| crystal | space group | method | remark | ΔH$_{f}$ [eV atom⁻¹] |
|---|---|---|---|---|
| tetragonal Mg$_{2}$MnCoNi$_{4}$N$_{2}$ | I4/mmm | SevenNet-0 (machine-learned potential) | not the ground state | -0.19 |
| Ga6P5Sb | Cm | mBEEF | doubtful: it includes the strain energy of another functional's geometry | -0.25 |
| tetragonal Zr$_{3}$TiV$_{8}$N$_{4}$ | I4mm | SG4 | - | -0.92 |
| monoclinic Nb$_{4}$Pd$_{3}$Pt$_{9}$ | Cm | PET-OMat-S (machine-learned potential) | - | -0.62 |
| Ag5RhCo6Al4 | Fmm2 | DFT-HSE06 | doubtful: it includes the strain energy of another functional's geometry | -0.15 |
| monoclinic Pt$_{2}$BiSbAs$_{2}$ | P2$_{1}$ | TPSS | doubtful: it includes the strain energy of another functional's geometry | -0.36 |
| tetragonal Co$_{8}$Pt | I4/mmm | PET-OMat-S (machine-learned potential) | - | -0.01 |
| Zr3ON | R3c | DFT-HSE06 | doubtful: it includes the strain energy of another functional's geometry | -1.90 |
| PdNi4In | F-43m | DFT-r2SCAN | - | -0.06 |
| tetragonal LaPdZnGa$_{2}$ | I$\bar{4}$m2 | DFT-PBEsol | - | -0.66 |
| Ba2PtAs2 | C2/m | vdW-DF3-opt1 | doubtful: it includes the strain energy of another functional's geometry | -1.03 |
| orthorhombic Sc$_{4}$SbP$_{2}$S | Cmmm | vdW-DF3-opt2 | - | -1.53 |